A two-dimensional (2D) nanosheet of In3AlGa2Se6 was studied in PBEsol, where its maximum phonon frequency at Γ (simulation cell) equals 351.6 1/cm.